crystal, space group, system, method, result
CaPtAl(100), P4/nmm, 8.4 Å thin film, AM05, electron work function 2.91 eV
C40 chromium disilicide, -, "point defect Mn(Si), 1 of 18 replaced", MACE-MPA-0 (machine-learned potential), substitution energy E_sub 0.75 eV